the Boltzmann equation for a metal (r2SCAN, scaled by Ziman's formula, with PBEsol's spin-orbit correction) predicts that NaTaB₄ (sodium tantalum boride) (P6/mmm) has a ρph(77 K) from Ziman's formula (r2SCAN, with any SOC correction) of 0.52 micro-ohm cm.

r2SCAN+rVV10 predicts that CdZn₂O₃ (cadmium zinc oxide) (Cc) has a heat of formation of -1.5 eV atom⁻¹.

r²SCAN gives intermetallic KCa₃Pd₈ (R3m) a bulk modulus K of 97 GPa.

r²SCAN gives Ba2Bi2O5 (P21/c) a V/N of 19 Å^3/atom.